{"formula": "Li2CdGeS4", "sg": "I-42m", "xc": "r2SCAN meta-GGA", "effective mass of electrons [m0]": 0.27}